Task: estimate the r2SCAN+rVV10//PBE0-D3(BJ) result for the gas-phase reaction AlH(CH3)F → Al(CH2)F + H2 (remark: not checked against measurements).
Answer: ΔH$_{rxn}$ at 298 K 303.7 kJ mol⁻¹

Q: What does PBE0-D3(BJ)//ωB97X-D3(BJ) give for the gas-phase reaction of RhCl(PF3)2 with Si2H6 giving the oxidative-addition product Rh(SiH3)2Cl(PF3)2 (remark: the same calculation in ωB97M-V missed its lab check on transition metals' reaction enthalpies; the bond is only partly broken in the product)?
A: The heat of reaction ΔH at 298 K is -131.2 kJ mol⁻¹.

Task: estimate the PBE0-D3(BJ)//ωB97X-D3(BJ) result for the gas-phase reaction HfCpCl3 + Si(OH)(OSiH3)3 → Hf(OSi(OSiH3)3)CpCl2 + HCl (second reactant: a molecular model of a lone silanol; surface modeled: silica) (remark: not checked against measurements).
Answer: heat of reaction ΔH at 298 K -7.0 kJ mol⁻¹

Q: What does r2SCAN-D4//PBE0-D3(BJ) give for the gas-phase reaction V(NHMe)4 → VH(NHMe)3 + HN=CH2 (remark: not checked against measurements)?
A: The heat of reaction at 298 K (ΔH, negative if exothermic) is 215.5 kJ mol⁻¹.

Task: estimate the ωB97M-V//ωB97X-D3(BJ) result for the gas-phase reaction HfI4 + C6H5OH → Hf(OC6H5)I3 + HI (second reactant: a molecular model of a phenolic hydroxyl; surface modeled: an oxidised carbon mask, or a resist) (remark: not checked against measurements).
Answer: heat of reaction ΔH at 298 K -22.9 kJ mol⁻¹, Gibbs free energy of reaction at 100 °C and 1 bar -21.9 kJ mol⁻¹, Gibbs free energy of reaction at 200 °C and 1 bar -21.1 kJ mol⁻¹, Gibbs free energy of reaction at 300 °C and 1 bar -20.3 kJ mol⁻¹ and Gibbs free energy of reaction at 400 °C and 1 bar -19.5 kJ mol⁻¹

Q: What does ωB97M-V//PBE0-D3(BJ) give for the gas-phase reaction SiH3(NEtMe) → SiH2 + HNEtMe (remark: not checked against measurements)?
A: The heat of reaction at 298 K (ΔH, negative if exothermic) is 266.1 kJ mol⁻¹, the reaction Gibbs free energy at 298 K and 1 bar is 220 kJ mol⁻¹, the reaction Gibbs free energy at 500 K and 1 bar is 188 kJ mol⁻¹ and the reaction Gibbs free energy at 700 K and 1 bar is 156 kJ mol⁻¹.

Q: What does ωB97M-V//PBE0-D3(BJ) give for the gas-phase reaction Al(C2H5)2Cp → Al(C2H5)Cp + C2H5 (remark: not checked against measurements)?
A: The ΔH$_{rxn}$ at 298 K is 309.1 kJ mol⁻¹.

Task: estimate the PBE0-D3(BJ) result for the gas-phase reaction SiMe3(NHSiMe3) + HF → SiMe2F(NHSiMe3) + CH4.
Answer: heat of reaction at 298 K (ΔH, negative if exothermic) -152.4 kJ mol⁻¹ and ΔS$_{rxn}$ at 298 K and 1 bar 1 J/(mol K)

Task: estimate the PBE0-D3(BJ) result for the gas-phase reaction cyclo[C(CH(CH3)2)CH2CH2C(CH3)CHCH] → cyclo[C(CH3)CH2CH2C(CHCH3)CHCH] + CH3.
Answer: ΔH$_{rxn}$ at 298 K 265.1 kJ mol⁻¹ and ΔS$_{rxn}$ (298 K, 1 bar) 180 J/(mol K)

Task: estimate the rev-vdW-DF2//PBE0-D3(BJ) result for the gas-phase reaction AlH2(dmap) → AlH2(CH3N(CH2)CH3) + CH3CHO (dmap: 1-dimethylamino-2-propoxide) (remark: not checked against measurements).
Answer: ΔH$_{rxn}$ at 298 K 235.4 kJ mol⁻¹

Task: estimate the PBE0-D3(BJ) result for the gas-phase reaction ZnH(NH2) → Zn + NH3 (remark: not checked against measurements).
Answer: heat of reaction at 298 K (ΔH, negative if exothermic) 0.8 kJ mol⁻¹ and ΔS$_{rxn}$ at 298 K and 1 bar 93 J/(mol K)

Task: estimate the RPBE//PBE0-D3(BJ) result for the gas-phase reaction RhO2 → Rh + O2 (remark: not checked against measurements; spin-orbit coupling is treated only roughly; a ground state's spin is unsure).
Answer: ΔH$_{rxn}$ at 298 K 372.5 kJ mol⁻¹

Q: What does optB88-vdW//PBE0-D3(BJ) give for the gas-phase reaction Al(C2H5)2Br → AlH(C2H5)Br + C2H4 (remark: the same calculation in ωB97M-V missed its lab check)?
A: The ΔH$_{rxn}$ at 298 K is 114.9 kJ mol⁻¹.

Task: estimate the ωB97M-V//ωB97X-D3(BJ) result for the gas-phase reaction WF6 + SiH3OSiOSiH3 → W(SiF(OSiH3)2)F5 (second reactant: a molecular model of a twofold Si, which is a silylene; surface modeled: silica) (remark: not checked against measurements).
Answer: heat of reaction ΔH at 298 K -131.5 kJ mol⁻¹, Gibbs free energy of reaction at 100 °C and 1 bar -70.4 kJ mol⁻¹, Gibbs free energy of reaction at 200 °C and 1 bar -52.9 kJ mol⁻¹, Gibbs free energy of reaction at 300 °C and 1 bar -35.4 kJ mol⁻¹ and Gibbs free energy of reaction at 400 °C and 1 bar -17.9 kJ mol⁻¹

Task: estimate the PBE0-D3(BJ) result for the gas-phase reaction Co(iPr-amd)3 + H2O → Co(OH)(iPr-amd)2 + HiPr-amd (iPr-amd: N,N'-diisopropylacetamidinato) (remark: not checked against measurements; a ground state's spin is unsure).
Answer: heat of reaction at 298 K (ΔH, negative if exothermic) 33.6 kJ mol⁻¹ and ΔS$_{rxn}$ at 298 K and 1 bar 116 J/(mol K)

Task: estimate the optB88-vdW//PBE0-D3(BJ) result for the gas-phase reaction Al(CH3)Cl2 → AlCl2 + CH3 (remark: not checked against measurements).
Answer: ΔH$_{rxn}$ at 298 K 327.0 kJ mol⁻¹

Q: What does ωB97M-V//ωB97X-D3(BJ) give for the gas-phase protolysis SiH3N(CH3)2 + HI → SiH2IN(CH3)2 + H2?
A: The heat of reaction ΔH at 298 K is -85.6 kJ mol⁻¹, the Gibbs free energy of reaction at 100 °C and 1 bar is -73.2 kJ mol⁻¹, the Gibbs free energy of reaction at 200 °C and 1 bar is -69.8 kJ mol⁻¹, the Gibbs free energy of reaction at 300 °C and 1 bar is -66.5 kJ mol⁻¹ and the Gibbs free energy of reaction at 400 °C and 1 bar is -63.3 kJ mol⁻¹.

Task: estimate the r2SCAN-D4//PBE0-D3(BJ) result for the gas-phase reaction MgEt2 + H2O → MgEt(OH) + C2H6 (remark: not checked against measurements).
Answer: heat of reaction at 298 K (ΔH, negative if exothermic) -158.9 kJ mol⁻¹

Q: What does PBE0-D3(BJ) give for the gas-phase reaction SnCl3(O2CH) → SnHCl3 + CO2 (remark: not checked against measurements)?
A: The heat of reaction at 298 K (ΔH, negative if exothermic) is 15.4 kJ mol⁻¹ and the ΔS$_{rxn}$ at 298 K and 1 bar is 143 J/(mol K).

Q: What does r2SCAN-D4//PBE0-D3(BJ) give for the gas-phase reaction Pt(CH2CHCH2)2 → PtH(CH2CHCH2) + CH2CCH2 (remark: not checked against measurements)?
A: The ΔH$_{rxn}$ at 298 K is 267.8 kJ mol⁻¹.

Task: estimate the ωB97M-V//PBE0-D3(BJ) result for the gas-phase reaction SiI3CH3 → CH3 + SiI3 (remark: not checked against measurements).
Answer: ΔH$_{rxn}$ at 298 K 360.9 kJ mol⁻¹

Q: What does rev-vdW-DF2//PBE0-D3(BJ) give for the gas-phase reaction MoCp(CO)2(NO) → Mo(CO)2(NO) + Cp (remark: not checked against measurements)?
A: The ΔH$_{rxn}$ at 298 K is 472.5 kJ mol⁻¹.

Q: What does ωB97M-V//ωB97X-D3(BJ) give for the bimolecular oxidative-addition reaction between Ru(CO)$_{3}$(g) and SiH$_{2}$Cl$_{2}$(g) producing Ru(SiH$_{2}$Cl)Cl(CO)$_{3}$(g) (remark: this method missed its lab check on transition metals' reaction enthalpies)?
A: The heat of reaction ΔH at 298 K is -177.8 kJ mol⁻¹, the Gibbs free energy of reaction at 100 °C and 1 bar is -113.2 kJ mol⁻¹, the Gibbs free energy of reaction at 200 °C and 1 bar is -94.9 kJ mol⁻¹, the Gibbs free energy of reaction at 300 °C and 1 bar is -76.7 kJ mol⁻¹ and the Gibbs free energy of reaction at 400 °C and 1 bar is -58.5 kJ mol⁻¹.

Q: What does PBE0-D3(BJ) give for the gas-phase reaction Ta(NtBu)(NMe2)3 + SiH4 → Ta(NtBu)H(NMe2)2 + SiH3(NMe2) (remark: not checked against measurements)?
A: The heat of reaction at 298 K (ΔH, negative if exothermic) is 49.7 kJ mol⁻¹ and the ΔS$_{rxn}$ at 298 K and 1 bar is 53 J/(mol K).